Calculated properties

formula & space group & system & method & remark & principal component of A(¹⁷⁷Hf) with the smallest absolute value [MHz] & intermediate-magnitude principal value of the ¹⁷⁷Hf hyperfine tensor [MHz] & ¹⁷⁷Hf A-tensor eigenvalue of largest magnitude [MHz] \\
\hline
HfO$_{2}$ & Pca2$_{1}$ & tantalum-for-hafnium substitution next to interstitial hydrogen (Ta$_\text{Hf}$–H$_\text{i}$), charge -1, spin 1/2, about C1 symmetry, nucleus: Hf with 7 O at 2.04 to 2.25 Å, 3.4 Å from the atom with the most spin & DFT-HSE06 & hardly checked against measurements for such a metal; the electron may be partly the host's own; the isotropic part lacks core polarization & 19.2 & 20.6 & 21.2 \\